When Zr6RhP2 (space group P-62m) is calculated with r2SCAN, the mean Bader charge (Zr) is 1.04 e, the mean Bader charge (Rh) is -2.32 e and the mean Bader charge (P) is -1.97 e.